DFT results

amorphous InGaZnO4, In atom (neighbours O at 2.07, 2.12, 2.12 and 2.27 Å; H at 1.80 Å; nearest metal Zn at 2.99 Å; 1.8 Å from the defect) at an O vacancy holding one H (charge 0; as H on metal; the missing O was bonded to 3 In; nearest metals In at 2.0 Å, In at 2.2 Å, In at 2.3 Å, Zn at 3.1 Å and In at 3.1 Å) by LAK on r2SCAN geometries (remark: not checked against measurements; a learned potential made the glass; the structure isn't a minimum in HSE06; it may ionize in a larger cell; the isotropic part lacks core polarization; this form is never the stable one in HSE06) -> isotropic ¹¹⁵In hyperfine coupling -138 MHz, principal ¹¹⁵In hyperfine value (smallest in size) -127 MHz, principal ¹¹⁵In hyperfine value (middle in size) -143 MHz, principal ¹¹⁵In hyperfine value (largest in size) -144 MHz